Computed values

We ran r2SCAN on ScAl2InO6 [R3, No. 146] (remark: doubtful: it includes the strain energy of another functional's geometry) and found that its formation energy referenced to the R3 phases of ScAl3O6 and ScIn3O6 is 53.58 meV per atom.